trigonal Tl2CrF6 (#164) by HSE06 => magnetic moment per atom 0.22 μB per atom
monoclinic ordered In0.5Ga0.25Al0.25P (#6), neutral vacancy on the In sublattice (site 2 of 4), supercell size: 32 atoms by r2SCAN => mean outward displacement of first-shell atoms from the defect site -0.081 Å, largest displacement magnitude among host-lattice atoms 0.332 Å
Co2Cu5 (R-3m), (11-20) surface, 5.0 Å film by PBEsol => E_surf 2.21 J m-2
tetragonal BaZrO3 (#140), O-site C (6-fold site), 4.17% C-doped by r2SCAN (remark: doubtful) => maximum local spin moment 1.168 μB
rhombohedral ordered Cd0.75Hg0.25S0.5Se0.5 (11-20) (#160), t_film = 4.2 Å by r2SCAN => E_surf 0.29 J m-2
tetragonal Sc2ZrIn (100) (#139), t_film = 8.8 Å by HSE06 => computed energy band gap 0.00 eV
SrSnF6 (Fm-3m), (001) surface, 13.1 Å film by SevenNet-l3i5 (machine-learned potential) => E_surf 0.33 J m-2
tetragonal PtNi4 (#87), neutral interstitial H atom, supercell of 30 atoms, under nickel-rich conditions by vdW-DF-C09 (remark: doubtful: it includes the strain energy of another functional's geometry) => formation energy -0.04 eV
HfZrVS6 (P312), sheet, 1 layer by r2SCAN+D3(BJ) => energy of cleavage 0.35 J m-2
tetragonal ordered Mg0.25Cd0.5Hg0.25S (#121), S-site P, substituted fraction x = 1/16 by PBEsol (remark: doubtful) => computed widest band gap in the vicinity of the Fermi level 0.899 eV
monoclinic K2TlInO4 (#10), Tl-site Cd, substituted fraction x = 1/6 by HSE06 => substitution energy 0.82 eV
chalcopyrite AgInS2 (#122) by HSE06 => computed widest band gap in the vicinity of the Fermi level 1.518 eV, computed energy gap between occupied and unoccupied states 1.518 eV [measured: band gap 1.9 eV (chalcopyrite, direct, at unspecified low temperature, electroreflectance)]
tetragonal ordered RbTl2Ta0.5Nb0.5Se4 (#111) by PBEsol (remark: doubtful: the cell and its end members may not have kept one structure) => alloy formation enthalpy from the I-42m parent compounds RbTl2NbSe4 and RbTl2TaSe4 0.063 meV atom⁻¹
Sc4C3 (I-43d), Fe substituting for Sc, 1 in 16 by r2SCAN => substitution energy 2.54 eV
γ-TiAl, Ti-site Ta, substituted fraction x = 1/16 by HSE06 => substitution energy 0.18 eV
cubic Mg6Bi2N (#225) by PET-MAD-S 1.6 (machine-learned potential) => V/N 20.4 A^3/atom